Calculations on lanthanum and tantalum co-doped tetragonal-phase ZrO₂ (P42/nmc), at 6.25% and 6.25% of cation sites, respectively (clamped to the polar phase's (001) plane at +2% biaxial strain, in its own lowest orientation, one quasi-random Zr28La2Ta2O64 cell) with r²SCAN+rVV10 (remark: the tetragonal cell is distorted, and is tetragonal only on average) yield an average first-shell bond length of Ta of 1.962 Å.